| Formula | Symmetry | System | Theory | Remark | Result | experimental value |
|---|---|---|---|---|---|---|
| chalcopyrite copper gallium telluride | - | - | r2SCAN+rVV10 with independent particles and HSE06's gap, at long wavelengths | - | static birefringence Δn (IPA) 0.017; static refractive index in the independent-particle approximation 3.19 | refractive index = 2.83 (at 2480 nm) |
| K3AgGe4 | Pmmn | - | r2SCAN | - | mean atomic volume 30.6 Å3/atom | - |
| LiTl | Pm3̄m | - | linear response in r2SCAN | - | λ 0.82 | - |
| Li₂BiInS₄ | C2/c | - | r2SCAN | - | net magnetization 0.00 μ_B/atom | - |
| RbRuP | P4/nmm | - | r2SCAN | - | electron-phonon resistivity at 300 K along the direction of highest conductivity 23.44 μΩ-cm; ρ_max/ρ_min over crystal directions 3.61; Ziman resistivity ρ_e-ph at T = 77 K (r²SCAN) 3.83 μΩ-cm; phonon-limited (1/ρ)(dρ/dT) at T = 300 K from r2SCAN 0.396 % per K; r2SCAN Drude scattering time τ at 300 K 27.6 fs; Drude plasma frequency calculated with r2SCAN 2.40 eV | - |
| gallium arsenate | I4̄ | - | r2SCAN | - | net magnetization 0.00 μ_B/atom | - |
| Cu₂ZnAl | Pnma | - | a learned potential, Reuss's bound at 300 K, on a structure that the potential relaxed and DFT didn't | - | MLFF Reuss bound on the bulk modulus at T = 300 K 110.1 GPa | - |
| RbBr₂ | I4/mmm | - | r2SCAN | - | ε_∞ (r2SCAN) 3.79 | - |
| YSnSbO₆ | P321 | - | a calculation of effective masses (r2SCAN on HSE06's structure, without spin-orbit coupling) | - | mean hole effective mass m_h* 11.96 m_e; DOS effective mass of electrons m_de 0.38 m_e; minimum directional electron effective mass 0.38 m_e; m*_e along the heaviest axis 0.40 m_e; energy separation to the next conduction band at the CBM 2.01 eV; density of states effective mass of holes m_dh 18.83 m_e | - |
| Li2Rh4Bi3 | P63/mcm | - | r2SCAN+rVV10 | - | mean atomic volume 17.4 Å3/atom | - |
| ErNiSi₂ | Cmcm | - | r2SCAN+rVV10 | - | degree of current spin polarization (negative when minority-spin dominated) 0.0 %; root mean square Fermi velocity 6.47 10⁵ m/s; smallest principal plasma frequency 3.86 eV; ρλ product 14.9 10⁻¹⁶ Ω m²; (ρλ)_min (best transport axis) 12.9 10⁻¹⁶ Ω m²; ρλ along the worst axis 21.1 10⁻¹⁶ Ω m² | - |
| half-Heusler sodium zinc antimonide | F4̄3m | - | HSE06 | - | net magnetization 0.00 μ_B/atom | - |
| Pt₄ZnGaSi | P4/mmm | - | r2SCAN | - | electrical resistivity due to phonon scattering at 300 K in the direction of highest conductivity, calculated with r²SCAN 3.83 μΩ-cm; maximum-to-minimum directional resistivity ratio from the r²SCAN functional 1.75; Ziman resistivity ρ_e-ph at T = 77 K (r²SCAN) 0.99 μΩ-cm; phonon-limited (1/ρ)(dρ/dT) at T = 300 K from r2SCAN 0.356 % per K; r2SCAN Drude scattering time τ at 300 K 20.3 fs; Drude plasma frequency calculated with r2SCAN 6.71 eV | - |
| NaNbTeS | R3m | - | HSE06 | - | calculated energy gap 0.87 eV | - |
| Ba₄Bi₂O | I4mm | element: Ba | PBEsol, harmonic | - | PBEsol rms displacement of Ba along one axis at 298 K 0.125 Å | - |
| Zr₃Nb₂Sn₃B | P6₃/mcm | pair: Nb Zr | PET-MAD, in a cluster expansion on structures that the potential relaxed and DFT didn't | or higher | temperature at which the structure becomes fully disordered in a cluster expansion trained on machine-learning potential energies 4000 K | - |
| Na₅CaO₂ | R3̄m | - | r2SCAN | - | electrical resistivity due to phonon scattering at 300 K in the direction of highest conductivity, calculated with r²SCAN 5.55 μΩ-cm; maximum-to-minimum directional resistivity ratio from the r²SCAN functional 114.43; Ziman resistivity ρ_e-ph at T = 77 K (r²SCAN) 1.59 μΩ-cm; phonon-limited (1/ρ)(dρ/dT) at T = 300 K from r2SCAN 0.354 % per K; r2SCAN Drude scattering time τ at 300 K 44.3 fs; Drude plasma frequency calculated with r2SCAN 3.65 eV | - |
| AuGaS₃ | Pmma | - | HSE06+D3 | - | formation energy from the elements -0.34 eV atom⁻¹ | - |
| YBi₃O₂S₄ | P4mm | - | HSE06 | - | calculated energy gap 1.01 eV | - |
| Lu4PdGa12 | Im-3m | - | r2SCAN | - | formation energy from the elements -0.58 eV atom⁻¹ | - |
| Zr₃NiIr₂Bi₃ | Imm2 | - | PBEsol | - | net magnetization 0.00 μ_B/atom | - |
| B2 CoBe | - | - | PBE | - | net magnetization 0.18 μ_B/atom | - |
| ZrMoGe | Pnma | - | r2SCAN | - | mass density 8.23 g/cc; energy relative to competing phases -33 meV per atom; cohesive energy 5.71 eV atom⁻¹; density of states at the Fermi level 0.40 per eV per atom | - |
| Sr₂BiTaO₆ | C2/m | - | DD-r2SCANH with spin-orbit coupling | - | calculated energy gap 3.41 eV | - |
| Sr₃GeS₄ | R3m | - | r2SCAN | - | mass density 3.58 g/cc; energy relative to competing phases 30 meV per atom; cohesive energy 4.55 eV atom⁻¹ | - |
| Hg₃SiS₂F₆ | P3̄m1 | - | HSE06 | - | calculated E_g^dir 4.94 eV | - |
| ilmenite-type sodium bismuthate | - | - | r2SCAN | - | calculated Kane energy at the minimum direct band gap 0.00 eV; calculated energy of the absorption threshold above the fundamental gap 0.36 eV | - |
| phosphorus triiodide | P6₃ | - | HSE06 | - | calculated energy gap 2.74 eV | - |
| KRhGe | P4/nmm | - | optB88-vdW | - | mean atomic volume 23.8 Å3/atom | - |
| Ba₂Y₃Si₂O₈F₅ | Pba2 | - | r2SCAN | - | mass density 4.77 g/cc; energy relative to competing phases 3 meV per atom; cohesive energy 6.47 eV atom⁻¹ | - |
| LiMgP | P4/nmm | - | r2SCAN | - | net magnetization 0.00 μ_B/atom | - |
| CaHgO2 | R-3m | - | r2SCAN+rVV10 | - | DOS effective mass of electrons m_de 0.92 m_e; minimum directional electron effective mass 0.42 m_e; m*_e along the heaviest axis 0.90 m_e; energy separation to the next conduction band at the CBM 3.85 eV; density of states effective mass of holes m_dh 2.76 m_e; lowest hole effective mass in any crystal direction 0.91 m_e | - |